Simulation summary

Formula & Case & Method & Remark & Surface excess energy per unit area relative to the parent crystal, averaged over both sides [J/m^2] & Total energy relative to the bulk m-phase (P21/c) [meV per cation] & abs. face-to-face vacuum-level offset [eV] \\
\hline
freestanding (011)-oriented antipolar Pbca ZrO2 thin film with a thickness of 3 cation layers & clean slab, indexed to a 10.1 × 5.3 × 5.1 Å bulk cell & r²SCAN on r²SCAN+rVV10 geometries & not checked against measurements; the film left that phase as it relaxed, and what it became depends on the search & 1.437 & 1141.0 & 0.01 \\